Calculated properties

Formula  Symmetry  Case  Method  Result
Dy3CuO  #63  -  r2SCAN with the coupling to phonons  r2SCAN electronic specific heat coefficient γ, including any spin-orbit correction 10.37 mJ/(mol K²)
Zr2O  #164  -  r2SCAN with the coupling to phonons  r2SCAN electronic specific heat coefficient γ, including any spin-orbit correction 2.64 mJ/(mol K²)
Nb2S  #12  -  r2SCAN with the coupling to phonons  r2SCAN electronic specific heat coefficient γ, including any spin-orbit correction 6.35 mJ/(mol K²)
Tb5AsSe5  #12  -  r2SCAN with the coupling to phonons  r2SCAN electronic specific heat coefficient γ, including any spin-orbit correction 8.91 mJ/(mol K²)
Na3BaGe3  #176  -  r2SCAN with the coupling to phonons  r2SCAN electronic specific heat coefficient γ, including any spin-orbit correction 11.51 mJ/(mol K²)
PtGe4  #68  -  Eliashberg theory (on r2SCAN's linear response, with PBEsol's spin-orbit correction)  r2SCAN electronic specific heat coefficient γ, including any spin-orbit correction 2.40 mJ/(mol K²); superconducting transition temperature from anisotropic Eliashberg theory in r2SCAN, including any correction for spin-orbit coupling 0.0 K; electron-phonon coupling strength 0.26; isotropic Eliashberg T_c (r2SCAN, SOC-corrected where applicable) 0.0 K; λ × mean-squared phonon energy from r2SCAN (SOC correction included, if any) 69 meV²; Allen-Dynes logarithmic average frequency ω_ln (r2SCAN, any SOC correction included) 13.2 meV
Ta5Se2  I4/mmm  -  Eliashberg theory (on r2SCAN's linear response, with PBEsol's spin-orbit correction)  r2SCAN electronic specific heat coefficient γ, including any spin-orbit correction 20.83 mJ/(mol K²); superconducting transition temperature from anisotropic Eliashberg theory in r2SCAN, including any correction for spin-orbit coupling 5.8 K; electron-phonon coupling strength 0.77; superconducting T_c within the isotropic approximation to Eliashberg theory 4.4 K; superconducting gap variation across the Fermi surface (r2SCAN, SOC-corrected where applicable) 74 %; clean-limit London penetration depth (r2SCAN, with any spin-orbit correction) 80 nm
Mo3B4  #71  -  r2SCAN with the coupling to phonons  r2SCAN electronic specific heat coefficient γ, including any spin-orbit correction 13.14 mJ/(mol K²)
Zr4CuGe  #97  -  r2SCAN with the coupling to phonons  r2SCAN electronic specific heat coefficient γ, including any spin-orbit correction 33.60 mJ/(mol K²)
CaNi4P2  #136  -  r2SCAN with the coupling to phonons  r2SCAN electronic specific heat coefficient γ, including any spin-orbit correction 13.65 mJ/(mol K²)
PrMo2Si2C  P4/mmm  -  r2SCAN with the coupling to phonons  r2SCAN electronic specific heat coefficient γ, including any spin-orbit correction 11.30 mJ/(mol K²)
Ti4Al2CO  #164  spin-orbit: if heavy  r2SCAN with the coupling to phonons  r2SCAN electronic specific heat coefficient γ, including any spin-orbit correction 9.97 mJ/(mol K²)
Hf2Al3  #43  -  Eliashberg theory (on r2SCAN's linear response, with PBEsol's spin-orbit correction)  r2SCAN electronic specific heat coefficient γ, including any spin-orbit correction 7.25 mJ/(mol K²); superconducting transition temperature from anisotropic Eliashberg theory in r2SCAN, including any correction for spin-orbit coupling 0.0 K; electron-phonon coupling strength 0.33; superconducting T_c within the isotropic approximation to Eliashberg theory 0.0 K; λ × mean-squared phonon energy from r2SCAN (SOC correction included, if any) 168 meV²; Allen-Dynes logarithmic average frequency ω_ln (r2SCAN, any SOC correction included) 15.8 meV
Ti5C4N  #166  -  r2SCAN with the coupling to phonons  r2SCAN electronic specific heat coefficient γ, including any spin-orbit correction 6.96 mJ/(mol K²)
V5Al2C3  #166  -  r2SCAN with the coupling to phonons  r2SCAN electronic specific heat coefficient γ, including any spin-orbit correction 14.46 mJ/(mol K²)
Zr2TaSi2  #127  -  Eliashberg theory (on r2SCAN's linear response, with PBEsol's spin-orbit correction)  r2SCAN electronic specific heat coefficient γ, including any spin-orbit correction 4.78 mJ/(mol K²); superconducting transition temperature from anisotropic Eliashberg theory in r2SCAN, including any correction for spin-orbit coupling 0.0 K; electron-phonon coupling strength 0.18; superconducting T_c within the isotropic approximation to Eliashberg theory 0.0 K; λ × mean-squared phonon energy from r2SCAN (SOC correction included, if any) 123 meV²; Allen-Dynes logarithmic average frequency ω_ln (r2SCAN, any SOC correction included) 22.1 meV